Simulation summary

•N≡Ga3 dangling bond with an added H, near the interface of Si3N4 on polar-face GaN, N-face GaN(000-1)/Si3N4, interface no. 2, 1.1 Å on the GaN side; HISS (remark: one site in one model; a lower structure may be missing; not checked against measurements); passivation energy referenced to molecular H2 (negative = exothermic, EF at mid-gap of GaN): -2.48 eV
W on Ga's site with added H near the interface of amorphous SiO2 on β-Ga2O3(-201), β-Ga2O3, d = 2.6 Å from interface 1; r2SCAN meta-GGA (remark: one site in one model; not checked against measurements); passivation reaction energy (negative if exothermic) exchanging atoms with H2 molecules (Fermi level at mid-gap of β-Ga2O3): -0.11 eV